With PBE, we obtain for a (010)-oriented Cs₆InAs₃ surface (#11) (9.7 Å slab) a surface energy of 0.2 J/m2.
Calculations on a (110)-oriented TaTiC₂ surface (#123) (6.6 Å slab) with PBE (remark: doubtful: it includes the strain energy of another functional's geometry) yield a surface energy of 1.5 J/m2.
With LDA, we obtain for a (11-20)-oriented Ti₂TaW₃ surface (#156) (6.7 Å slab) (remark: doubtful: it includes the strain energy of another functional's geometry) a surface energy of 3.1 J/m2.
With MACE-MPA-0+D3(BJ) (machine-learned potential), we obtain for the (010) surface of monoclinic HfO2 (P21/c) (5.2 Å film) a surface energy of 2.8 J/m2.
Calculations on a (001)-oriented ordered Hf₀.₅Ti₀.₅O₂ surface (#13) (5.0 Å slab) with MACE-MPA-0 (machine-learned potential) yield a surface energy of 1.0 J/m2.
Calculations on a (010)-oriented MoAg surface (#11) (8.2 Å slab) with PBE (remark: doubtful: it includes the strain energy of another functional's geometry) yield a surface energy of 1.7 J/m2.
With PBEsol+D3(BJ), we obtain for the (110) surface of rock-salt MgS (Fm-3m) (3.7 Å film) (remark: doubtful: it includes the strain energy of another functional's geometry) a surface energy of 1.2 J/m2.
With revPBE, we obtain for a (001)-oriented fcc strontium surface (9.0 Å slab) (remark: doubtful: it includes the strain energy of another functional's geometry) a surface energy of 0.3 J/m2.
Calculations on a (110)-oriented cadmium telluride surface (13.8 Å slab) with PBE (remark: doubtful: it includes the strain energy of another functional's geometry) yield a surface energy of 0.2 J/m2.
With PBE, we obtain for a (100)-oriented ordered Al₀.₄Ga₀.₆P surface (#119) (3.9 Å slab) a surface energy of 0.6 J/m2.
With r2SCAN+SOC, we obtain for a (100)-oriented Ga₆P₃Sb₂As surface (#5) (18.4 Å slab) (remark: doubtful: it includes the strain energy of another functional's geometry) a surface energy of 0.6 J/m2.
Calculations on a (001)-oriented CoGa₂ surface (#123) (5.7 Å slab) with PBE yield a surface energy of 1.1 J/m2.